crystal	system	theory	result
gaseous SbS2⁺	singlet, rearranged, cation of: antimony disulfide	ωB97X-D3(BJ)	Hirshfeld charge of the antimony atom 0.83 e; Hirshfeld atomic charge of each S 0.09 e
gaseous SbH2(NMe2)	name: (dimethylamido)dihydridoantimony	ωB97X-D3(BJ)	Hirshfeld charge of the antimony atom 0.29 e; algebraically smallest Hirshfeld (stockholder) charge on one hydrogen atom bound solely to the central antimony -0.07 e; highest net Hirshfeld charge among H atoms bonded only to the central Sb -0.06 e; Hirshfeld charge on the NMe2 ligand -0.16 e
gaseous SbH2(SMe)⁺	doublet, cation of: dihydrido(methanethiolato)antimony	ωB97X-D3(BJ)	Hirshfeld charge of the antimony atom 0.50 e; Hirshfeld charge on each terminal H atom bonded to the central Sb 0.01 e; Hirshfeld charge on the methanethiolato ligand 0.48 e; Hirshfeld spin on Sb 0.16; Hirshfeld Nα − Nβ for each terminal H on the central Sb 0.03; Hirshfeld spin population on the methanethiolato ligand 0.77
gaseous Sb(OEt)3	name: triethoxoantimony	ωB97X-D3(BJ)	Hirshfeld charge of the antimony atom 0.60 e; least positive Hirshfeld charge on one ethoxo ligand -0.20 e; most positive Hirshfeld charge on one ethoxo ligand -0.19 e